{"compound": "near-interfacial V_O defect with one Cl atom added, a-SiO2 on a-InGaZnO4", "system": "a-InGaZnO4 side of interface 1, d = 2.2 Å", "method": "r2SCAN", "remark": "one site in one model; a lower structure may be missing; not checked against measurements", "energy change on passivation, atoms exchanged with Cl2 molecules, Fermi level at midgap of amorphous InGaZnO4 (negative if exothermic) [eV]": -1.88, "energy change on passivation from HCl, evolving 1/2 H2, with the Fermi level at midgap of amorphous InGaZnO4 (exothermic < 0) [eV]": -0.91}
{"compound": "amorphous indium gallium zinc oxide with an atomic ratio of In:Ga:Zn = 3:1:2", "system": "O atom (neighbours Ga at 1.88 Å (which has 4 O), Zn at 1.94 Å (4 O), Ga at 2.07 Å (5 O)), quenched structure 4, no defects, broadening of 1 eV, energy axis shifted so the ZnO peak matches experiment", "method": "LAK with a full core hole on r2SCAN geometries", "remark": "not checked against measurements; a learned potential made the glass", "σ_peak (O K-edge absorption, 1st of 4 peaks) [Mb]": 1.17, "cross section at the 2nd of 4 maxima in the O K-edge NEXAFS [Mb]": 0.72, "O K-edge absorption cross section at the 3rd of 4 peaks [Mb]": 0.41, "oxygen K-edge X-ray absorption cross section at peak 4 of 4 [Mb]": 0.45}
{"compound": "InGaZnO4 (R3m) doped with germanium to 7.7×10²⁰ atoms/cm³ (6.25% of the indium sites)", "system": "crystal with separate Ga and Zn layers, neutral dopants in a periodic supercell, undoped r2SCAN lattice parameters, without SOC", "method": "LAK on r2SCAN geometries", "remark": "not checked against measurements", "Fermi energy referenced to the CBM (RBA, dopant-free host, same electron density) [eV]": 0.971, "N(E_F) of the undoped host with rigid bands filled to the same electron concentration [per eV per cm³]": 1.5e+21}
{"compound": "amorphous indium gallium zinc oxide with an atomic ratio of In:Ga:Zn = 1:3:2", "system": "Ga atom (bonded to 4 O; 2.47 Å from the defect) at an O vacancy holding two H (charge +2; as one H on metal and a hydroxyl; the missing O was bonded to 2 Ga and 1 Zn; nearest metals Ga at 1.7 Å, Zn at 1.9 Å, Ga at 2.5 Å, Ga at 3.1 Å and In at 3.5 Å)", "method": "r2SCAN", "remark": "such values missed their lab check; a learned potential made the glass", "⁷¹Ga C_Q [MHz]": 24.1, "asymmetry parameter of the nuclear quadrupole interaction": 0.47}